DFT results

1. monoclinic HfO2 (P21/c), interstitial Mo, net spin 1 μB at charge +1 and 0 μB at charge 0: HISS (remark: the spin is unsure; the host also self-traps holes; such values missed their lab check) PL FWHM (0 K, hole capture, initial charge 0) 0.48 eV